Calculated properties

Crystal & System & Method & Remark & Nearest-neighbor distance from the molecule's Mo to surface Pt [Å] & Nearest-neighbor distance from the molecule's C to surface Pt [Å] & Nearest-neighbor distance from the molecule's H to surface Pt [Å] & Maximum fractional increase in the molecule's Mo-C bond length upon adsorption [%] & Bader charge of the adsorbate [e] \\
\hline
bare Pt(111) & bis(cyclopentadienyl)dihydridomolybdenum adsorbed, 1.07 nm² cell & r2SCAN+rVV10 & its electronic state is in doubt; the adsorbed molecule has a nearly broken bond & 2.51 & 2.09 & 1.75 & 95 & 0.73 \\